DFT results

Compound & Space group & Case & Theory & Remark & Result \\
\hline
Rb2Hg2SnI4 (rubidium mercury tin iodide) & #139 & (101) surface, 12.5 Å film & HSE & - & mean distance to the nearest neighbour 3.255 Å; distance between the film's outermost nuclei 10.17 Å; shortest distance between two atoms 3.013 Å \\
intermetallic Au3Zn & #166 & - & GGA-PBEsol & - & density of states within about 0.4 eV of the Fermi level 0.277 states/eV per atom; shear modulus (Hill average) 23.88 GPa; Young's modulus (Hill average) 68.16 GPa; elastic constant C11 182.2 GPa; elastic constant C12 140.0 GPa; elastic constant C13 133.2 GPa \\
intermetallic BaPtCu & #187 & - & r²SCAN+rVV10 & - & density of states within about 0.4 eV of the Fermi level 0.402 states/eV per atom \\
NaCl-type MnN & - & F_N defect, 1 in 16 & r²SCAN & not the ground state & lattice constant a 4.229 Å; mean distance from the doped site to its 6 nearest neighbours 2.228 Å; change in volume per atom 2.425 % \\
intermetallic CaZn2 & #194 & - & r²SCAN & - & lattice constant a 5.546 Å; lattice constant c 8.776 Å \\
intermetallic Ba2PtCu & #160 & Zr_Ba defect (site 1 of 2), 1 in 14 & rev-vdW-DF2 & doubtful: it includes the strain energy of another functional's geometry & substitution energy 1.18 eV \\
WMoS2Te2 & P2/m & - & PET-OMAD-S+D3(BJ) (machine-learned potential) & - & bulk modulus 74 GPa \\
intermetallic Ag4Al3 & #146 & - & HSE & - & density of states within about 0.4 eV of the Fermi level 0.271 states/eV per atom \\
SnPt2S4Se2 & #156 & Ge_Sn defect, 1 in 4 & HSE06+D3(BJ) & doubtful: it includes the strain energy of another functional's geometry & substitution energy 0.70 eV \\
MgCdTe2 (magnesium cadmium telluride) & #25 & - & r²SCAN & - & lattice constant a 4.610 Å; lattice constant b 4.610 Å; lattice constant c 19.46 Å \\
intermetallic LaGaAl3 & #107 & (100) surface, 10.6 Å film & GGA-PBEsol & doubtful & density of states within about 0.2 eV of the Fermi level 0.555 states/eV per atom \\
U2MoWB8 (uranium molybdenum tungsten boride) & #38 & - & GGA-PBEsol & doubtful & net moment 0.08 μB/atom \\